DFT results

compound  system  functional  remark  (+2/+1) charge-state transition level above the valence-band edge of β-Ga2O3 [eV]
vacant oxygen site near the boundary between amorphous Al2O3 and the (-201) face of β-phase Ga2O3  site in the amorphous Al2O3 film, 2.6 Å off interface 2, CN = 3 (Al)  TASK  one site in one model; a metastable level in HSE06; includes a wider rearrangement of the stack; not converged with the cell's size; a lower structure may be missing; the same calculation in HSE06 missed its lab check  3.39